GB diffusion of Pb in the Σ5 (310)[001] symmetric tilt GB of fcc Rh was studied in DFT-PBEsol (remark: the same calculation in r2SCAN missed its lab check; may depend on the cell's width), where its barrier to lead migration by an interstitial or interstitialcy mechanism along [13̄0] equals 1.58 eV.